a-Al2O3/a-InGaZn4O7 stack, O atom (bonded to 1 H at 0.97 Å and 2 Al at 1.83 to 1.91 Å; bonded to the added H; 2.6 Å into the amorphous Al2O3 from the interface) at an O vacancy with added 2 H (charge +2; 1.2 Å into the amorphous Al2O3 from the interface) in a stack | HSE06 (remark: one small model of the interface; includes a wider rearrangement of the stack) | ground-state intrinsic atomic orbital charge q_IAO of O -0.78 e
amorphous Al2O3 on amorphous In3GaZn2O8, O atom (bonded to 3 Al at 1.77 to 1.84 Å; 4.7 Å into the amorphous Al2O3 from the interface) in a stack | HSE06 (remark: one small model of the interface) | ground-state intrinsic atomic orbital charge q_IAO of O -0.89 e